K-for-Hf substitution in amorphous Hf41Si11N48, unweighted average over sites by PBEsol on r²SCAN geometries (remark: not checked against measurements; a learned potential made the glass; some hops differ from the host atom's; sites were chosen for an easy hop of the host's atom) => E_bind to an adjacent Hf vacancy (> 0 for attraction) 0.42 eV
β-gallia (C2/m), Ca–Fe defect pair (Ca_{Ga}–Fe_{Ga}), most favourable atomic arrangement for each defect charge by DD-r²SCAN (remark: the supercell may bias an open shell's anisotropy; not checked against measurements) => sensitivity of the defect formation energy to biaxial tensile strain in the (001) plane, charge state -1, electron chemical potential at the VBM -276 meV/%, dE^f/dε under [100] uniaxial tension, charge state -1, E_F = E_V -61 meV/%
a-InGaZnO4 cooled at a rate of 270 × 10¹² K/s, O atom (neighbours Ga at 1.86 Å (which has 4 O), Zn at 2.05 Å (5 O), Ga at 2.06 Å (3 O), In at 2.36 Å (5 O); 2.63 Å from the defect) at an O vacancy (charge 0; the missing O was bonded to 2 In, 1 Ga and 1 Zn; nearest metals Ga at 1.5 Å, Zn at 2.2 Å, In at 2.3 Å, In at 2.8 Å and Ga at 3.3 Å), broadening = 1 eV, energy calibrated to expt. ZnO peak by r²SCAN with half a core hole (remark: not checked against measurements; a learned potential made the glass) => oxygen K-edge photoabsorption cross section at peak 1 of 2 1.09 Mb, σ_abs at O K-edge peak 2 of 2 0.85 Mb
non-polar orthorhombic (Pbcn) ZrO2 with Se on 3.12% of the anion sites, stress-free, Zr32O62Se2 cell by r²SCAN+rVV10 (remark: not checked against measurements) => calculated bandgap (counting any defect levels) 3.53 eV
3C-SiC (F-43m), Ag on Si's site, 3C polytype, charge -2, spin 1/2, about C3v symmetry, nucleus: C with 4 Si at 1.87 to 1.91 Å, 2.9 Å from the atom with the most spin, mean of 3 alike by HSE06 => smallest-magnitude principal component of the carbon-13 HFC tensor 11.6 MHz, intermediate-magnitude principal value of the ¹³C hyperfine tensor 11.7 MHz, principal ¹³C hyperfine coupling constant of largest magnitude 21.7 MHz, core-polarization correction to the ¹³C Fermi-contact hyperfine coupling -3.34 MHz
clean β-Si3N4(0001) surface, Cl atom (bonded to Si; Cl-Si 2.09 Å; one of 2 alike) of intact adsorbed Si2Cl6, adsorbate coverage of 0.67 per nm² by r²SCAN ΔSCF on r²SCAN+rVV10 geometries (remark: not checked against measurements; the surface is metastable, as it has a lower form; partly dissociated, with a bond stretched by over 18%; at best metastable, as a reacted form is lower) => Cl 2p3/2 XPS chemical shift referenced to the Cl atom bonded to Si in the free Si2Cl6 molecule -1.71 eV, initial-state contribution to the Cl 2p3/2 core-level shift relative to Cl bonded to Si in gas-phase Si2Cl6 -0.55 eV, Cl 2p3/2 core-level shift minus its initial-state part, relative to Cl bonded to Si in gas-phase Si2Cl6 -1.16 eV
hydroxylated h-La2O3(0001) slab carrying 10.0 OH groups per nm², band of the O-H stretch of weakly hydrogen-bonded OH bonded to three La (the higher in wavenumber of 2 such; one mode per cell), cell area 1.2 nm² by r²SCAN+rVV10 (remark: one of several forms of this termination) => ⟨d⟩ of the stretching bonds 0.963 Å, Cartesian force constant of the bonded pair projected onto the bond axis 49.0 eV/Å², H···O hydrogen-bond length 2.27 Å
alpha-Al2O3 (R-3c), Cl on O's site next to Hf on Al's site, charge +1, spin 1/2, about C1 symmetry, nucleus: Al with 6 O at 1.84 to 2.00 Å, 3.48 Å from the atom with the most spin by DD-PBE0 on HSE06 geometries (remark: the isotropic part lacks core polarization) => isotropic ²⁷Al HFCC 24.5 MHz, b(²⁷Al) = (A_∥ − A_iso)/2 1.48 MHz
gas-phase protolysis Ru(MeCp)2 + HI → Ru(MeCp)I + MeCpH, MeCpH: 1-methylcyclopentadiene by PBE0-D3(BJ)//ωB97X-D3(BJ) (remark: the same calculation in ωB97M-V missed its lab check on transition metals' reaction enthalpies) => H(products) − H(reactants) at 298 K 166.1 kJ/mol
m-ZrO2(001) with 7.5 bridging OH nm⁻², after Br substitution of 0.9 OH nm⁻², 1.07 nm² surface cell by r²SCAN+rVV10 (remark: from a provisional projection) => mean ICOHP for Br-Zr pairs where the added Br binds to 2 Zr -2.36 eV, mean ICOBI per Br–Zr bond, added Br with 2 Zr neighbours 0.43
N–O bond cleavage in adsorbed NO on Rh(100), leaving N* and O* by harmonic transition-state theory on optB88-vdW//rev-vdW-DF2 (remark: the same calculation in rev-vdW-DF2 missed its lab check on barriers) => log10 of the forward rate coefficient in s⁻¹ at 200 °C 7.8, log10 of the forward rate coefficient in s⁻¹ at 300 °C 8.6, log10 of the forward rate coefficient in s⁻¹ at 400 °C 9.1, log10 of the site-normalized backward rate constant in s⁻¹ at unit coverages, 300 °C -0.2
α-quartz silicon dioxide, Zr–H defect pair (Zr_{Si}–H_{i}), total spin moment of 1 μB in the 0 charge state and 0 μB in the -1 charge state, with a metastable structure in the -1 charge state by HISS (remark: one charge is never the lowest (negative U); such values missed their lab check) => vertical absorption energy for exciting an electron from the defect at charge -1 to the conduction band 5.87 eV, vertical luminescence energy for valence-band hole capture, initial defect charge -1 3.10 eV
ZB indium(III) phosphide, diffusion of interstitial S, path: the lowest for long-range travel, charge 0 by r2SCAN (remark: this method missed its lab check) => pressure derivative of the migration barrier, dE_m/dP 2.6 Å^3, lowest slope of migration energy vs. tensile biaxial strain in the (001) plane among hop orientations -37 meV/%, highest slope of migration energy vs. tensile biaxial strain in the (001) plane among hop orientations 43 meV/%, min. dE_m/dε over orientations (uniaxial stress ∥ [110], tensile ε > 0) -18 meV/%, max. dE_m/dε over orientations (uniaxial stress ∥ [110], tensile ε > 0) 54 meV/%
In-Ga-Zn oxide (amorphous, 2:1:3 metal atomic ratio), O atom (bonded to 1 In and 3 Zn; 2.81 Å from the defect) at interstitial H (charge +1; as a hydroxyl; nearest metals In at 2.4 Å, Zn at 2.4 Å, Zn at 2.5 Å, Zn at 2.6 Å and Zn at 2.7 Å) by LAK on r²SCAN geometries (remark: such values missed their lab check; a learned potential made the glass) => ¹⁷O NMR quadrupolar coupling parameter C_Q 2.90 MHz
Cl diffusion along the Σ19 (331)[1-10] symmetric tilt grain boundary in fcc Cu by PBEsol (remark: the same calculation in r2SCAN missed its lab check) => segregation energy, E_seg, with respect to the most stable bulk site in Cu (negative for attraction) -0.92 eV
W-site Ru substitution at the coincidence interface joining tetragonal WSi2(110) to Si-terminated 3C-SiC(111), one solute per 0.71 nm² of interface, lattice-matched at 4:9 surface cells with a 0.2° twist, mismatch strain of -1.7% and -2.5% taken up by SiC by RPBE (remark: the same calculation in r2SCAN missed its lab check; an idealized interface, with no sites tried inside the SiC; includes a transfer of charge that parted faces wouldn't have) => change in ideal work of separation per segregant atom, Rice-Wang thermodynamic model, segregant on the SiC fracture surface (negative if embrittling) 2.38 eV